Computed values

Task: estimate the DFT-PBEsol result for monoclinic Mo₂NbTaB₄ [Pm, No. 6].
Answer: calculated band gap 0.00 eV

Task: estimate the r2SCAN+rVV10 result for the (010) surface of (SF6)(F2) [P-1].
Answer: ionization potential 9.47 eV

Q: What does BEEF-vdW, on RPBE's structures give for the (001) tetragonal Ir₂CsGe₂ surface [I4/mmm, No. 139] (slab: large)?
A: The adsorption energy of H by BEEF-vdW is -0.29 eV, the adsorption energy of CO by BEEF-vdW is -0.94 eV and the adsorption energy of H less that of CO by BEEF-vdW is 0.65 eV.

Q: What does r2SCAN+rVV10 give for monoclinic Ta₇Se₂S [Cm, No. 8]?
A: The density is 13.10 g/cm³, the cohesive energy is 7.19 eV/atom and the states at Fermi level is 0.441 per eV per atom.

Task: estimate the DFT (r2SCAN) result for the (001) orthorhombic Ni₂Ti₃Si₃ surface [Cmcm, No. 63] (spin polarisation off).
Answer: surface energy 2.28 J/m2

Q: What does DFT (r2SCAN) give for the (101) monoclinic Ti₃GaTl₉O₁₂ surface [Pm, No. 6]?
A: The surface energy is 0.16 J/m2.

Task: estimate the r2SCAN+rVV10 result for orthorhombic Ba₄CsSi₅ [Cmcm, No. 63] (remark: the magnetic order is undecided).
Answer: magnetic moment 0.05 μB/atom

Task: estimate the DFT (r2SCAN) result for orthorhombic Ru₃Pt₂ZnO₁₂ [Cmm2, No. 35] (remark: the magnetic order is undecided).
Answer: largest atomic moment 1.04 μB, magnetisation 0.12 T and size of the spin polarisation at Fermi level 8 %